r2SCAN predicts that ordered Si0.5Ge0.5 (P2_1/m, monoclinic) has a hole effective mass (harmonic mean over directions) of 0.155 m_0.

PBEsol predicts that ScGa2AlO6 (R3, rhombohedral) (-1.5% biaxial strain in the (0001) plane) (remark: doubtful) has a hole effective mass (harmonic mean over directions) of 2.047 m_0.